Computed values

PBE0 run on α-Al₂O₃, C_Al-Ti_Al complex (remark: C_Al–Ti_Al(-4) has rearranged away from the named sites; the host may rearrange around C_Al–Ti_Al(-4); the host may rearrange around C_Al(-3)) finished: binding energy (positive if they attract) (C_Al(-3) + Ti_Al(-1) → C_Al–Ti_Al(-4)) = 1.24 eV
HSE06 run on monoclinic ZrO₂ (P2₁/c), Sr_Zr-V_O complex (remark: the host may rearrange around Sr_Zr(0)) finished: binding energy (positive if they attract) (between neutral defects) = 6.82 eV
r2SCAN run on quartz (SiO₂) (P3₂21), V_Si-Hᵢ complex (remark: v_Si–H_i(-3) may not be converged; the host may rearrange around v_Si(-2)) finished: binding energy (positive if they attract) (v_Si(-2) + H_i(-1) → v_Si–H_i(-3)) = 5.95 eV
HSE06 run on 4H-SiC (P63mc), P on C's site next to a vacancy of Si (remark: P_C–v_Si(-1) can rearrange into a lower defect; P_C–v_Si can rearrange into a lower defect; v_Si can rearrange into a lower defect) finished: binding energy (positive if they attract) (P_C(+1) + v_Si(-2) → P_C–v_Si(-1)) = 3.50 eV
HSE06 run on HfO₂ (Pca2₁), V_Hf-Hᵢ complex (remark: the host may rearrange around v_Hf–H_i(+2); a lower state of v_Hf–H_i(+2) may be missing; v_Hf(0) can rearrange into a lower defect; the host may rearrange around v_Hf(0); v_Hf can rearrange into a lower defect) finished: binding energy (positive if they attract) (Fermi level at the host's own trapped hole's level) = 1.64 eV
HSE06 run on alpha-GaN, Mg_Ga-Mg_Ga complex finished: binding energy (positive if they attract) (Fermi level at the valence band's top) = 0.12 eV, binding energy (positive if they attract) (Fermi level at mid-gap) = -0.51 eV, binding energy (positive if they attract) (Fermi level at the conduction band's bottom) = -0.51 eV, binding energy (positive if they attract) (between neutral defects) = 0.12 eV
HSE06 run on HfZrO₄ (Pc), V_Hf-Hᵢ complex, chemically ordered alloy (remark: the host may rearrange around v_Hf–H_i(0); the host may rearrange around v_Hf(-1); v_Hf can rearrange into a lower defect) finished: binding energy (positive if they attract) (v_Hf(-1) + H_i(+1) → v_Hf–H_i(0)) = 1.48 eV
HSE06 run on β-Ga₂O₃ (C2/m), C_O-N_O complex (remark: C_O–N_O(+4) may not be converged; the host may rearrange around C_O–N_O(+4)) finished: binding energy (positive if they attract) (C_O(+4) + N_O(0) → C_O–N_O(+4)) = 0.86 eV
HSE06 run on zinc-blende InP (F-43m), C on P's site next to Mg on In's site (remark: the host may rearrange around C_P–Mg_In(+2)) finished: binding energy (positive if they attract) (C_P(-1) + Mg_In(-1) + 4 h⁺ → C_P–Mg_In(+2)) = 0.21 eV
PBE0 run on β-Si3N4 (P63/m), B on Si's site next to Si on N's site (remark: B_Si–Si_N(-2) can rearrange into a lower defect; B_Si–Si_N can rearrange into a lower defect) finished: binding energy (positive if they attract) (B_Si(-1) + Si_N(-1) → B_Si–Si_N(-2)) = 0.21 eV
r2SCAN run on bromellite (BeO), B_Be-V_Be complex (remark: some electrons of B_Be–v_Be(-5) may be the host's own; B_Be–v_Be(-5) may not be converged) finished: binding energy (positive if they attract) (B_Be(-3) + v_Be(-2) → B_Be–v_Be(-5)) = -1.94 eV